DFT results

At the RPBE level, a (111)-oriented surface of Pa4Re7Ge6 (Im-3m, #229) shows a N adsorption energy (RPBE) of -1.38 eV.
At the r²SCAN, for its lowest face level, Zr8N9 (P-3m1, #164) shows a surface energy γ of 0.45 J/m^2 and a work function Φ of 5.56 eV.
According to HSE, Ba4Pd2HfO8 (I-4m2, #119) has a net magnetization of 0.0 μ_B/atom.
According to HSE, La3O3(O2)2 (C2/m, #12) has a theoretical min. direct gap of 2.61 eV.
At the r²SCAN level, Si2OSe3 (P-4n2, #118) shows an atomic volume of 25 Å3/atom.
According to r²SCAN, Hf2Ge3Si (Amm2) has a bulk modulus of 125 GPa.
According to r²SCAN, a (113)-oriented surface of Ni3PdB2 (Fmm2, #42) (NSP calculation) has a specific surface energy of 1.9 J/m^2.
At the r²SCAN+rVV10 level, NaAcS2 (R-3m, #166) shows a net magnetization of 0.0 μ_B/atom.
According to r²SCAN, AcHf2N3 (P-3m1, #164) has a shear elastic modulus of 142 GPa and a Young's modulus of 341 GPa.
According to r²SCAN+rVV10, the (001) surface of Hg4(HF)(OH)4F4 (P21) has a semilocal ionisation potential IP = E_vac − E_V of 7.00 eV and an E_vac − E_CBM (semilocal DFT) of 5.07 eV.
According to r²SCAN+rVV10, the (110) surface of anti-Ruddlesden–Popper Ca4As2O (I4/mmm) has a specific surface energy of 0.9 J/m^2.
At the a learned potential, on a structure that the potential relaxed and DFT didn't level, LaBiSb2 (P4mm, #99) shows a MLIP-relaxed volume (no DFT relaxation) of 30.85 Å3/atom, an E_f (MLIP energy and geometry, not DFT-relaxed) of -0.629 eV/atom and a machine-learned force field energy above the hull of competing phases (MLFF-optimised geometry, not optimised by DFT) of 133 meV/atom.
At the r²SCAN+rVV10 level, LaSI (Pmmn, #59) (NSP calculation) shows a formation energy of -2.1 eV/atom.
At the r²SCAN level, PtIr2O6 (P42/mnm) shows a formation energy of -0.8 eV/atom.
At the r²SCAN+rVV10 level, KCa2YTe4 (Cmmm, #65) shows a ρ_calc of 4.46 g/cc, an energy above the convex hull of competing phases of 17 meV/atom and an E_coh of 4.23 eV/atom.
At the HSE level, TlLa15BiIn15O48 (P1, #1) shows a formation energy of -2.5 eV/atom.
According to r²SCAN, Nd2MgNiO6 (P21/c, #14) has a shear elastic modulus of 90 GPa and a Young's modulus of 227 GPa.
At the vdW-DF3-opt2 level, CaSb2Br2 (R-3m, #166) shows a formation energy of -1.2 eV/atom.
According to HSE, WGa31Sn8Sb16Te8 (Cm, #8) has a theoretical E_g of 0.5 eV.
According to r²SCAN, D022 TiAl3 (I4/mmm) has an atomic volume of 16 Å3/atom.
According to r²SCAN+rVV10 with independent particles and HSE06's gap, at long wavelengths, Al5Si4C4N5 (P3m1, #156) (gap: HSE06, wavelength: 589, thickness: 500) has a long-wavelength refractive index (IPA) of 2.26 and a zero-frequency birefringence at the independent-particle level of 0.002.
According to r²SCAN, MgCo2Ge (Fm-3m) has a highest magnetic moment on any atom of 0.90 μB, a μ_0M of 0.00 T, a magnitude of the spin polarisation P at the Fermi energy of 0.00 % and an energy of the lowest non-ferromagnetic order relative to the ferromagnetic state of -51 meV per magnetic atom.
At the r²SCAN+rVV10 level, Ba(O2)2 (P63/mmc) shows a shear elastic modulus of 16 GPa and a Young's modulus of 45 GPa.
At the r²SCAN+U level, VAs2O5 (C2/c) shows a shear elastic modulus of 19 GPa and a Young's modulus of 46 GPa.
At the r²SCAN level, PdInSb (P42/mmc, #131) shows a shear elastic modulus of 23 GPa and a Young's modulus of 64 GPa.
According to HSE, CdZnGe2As4 (I-42m, #121) has a formation energy of -0.1 eV/atom.
At the r²SCAN level, CrTiO4 (Cmmm, #65) shows a formation energy of -2.7 eV/atom.
At the r²SCAN level, Ba2ZnMoO6 (Fm-3m) shows a bulk modulus of 141 GPa.
According to r²SCANh, TlCaSn2(SO4)6 (R3, #146) has a theoretical min. direct gap of 2.76 eV, a bandgap calculated with spin–orbit coupling (SOC) of 2.72 eV, a ρ_calc of 3.58 g/cc and an energy above the convex hull of competing phases of 13 meV/atom.
At the HSE level, BiAsO3 (P21/c, #14) shows a theoretical min. direct gap of 4.27 eV and a bandgap calculated with spin–orbit coupling (SOC) of 3.72 eV.
According to r²SCAN+rVV10, Ca3Zr2Bi3 (P63/mcm) has a shear elastic modulus of 31 GPa and a Young's modulus of 78 GPa.
According to r²SCAN, a (0001)-oriented surface of Ti13Sn8N7 (R-3m, #166) has a specific surface energy of 0.4 J/m^2.